Calculated properties

tetragonal Si₂H₆Se (space group P4₃2₁2, #96)
functional: r²SCAN+rVV10
ΔE_f: -0.09 eV atom⁻¹